Compound; Symmetry; Method; Remark; E_f [eV per atom]
RuCoSi4; P4/mmm, No. 123; BLYP; doubtful: it includes the strain energy of another functional's geometry; -0.1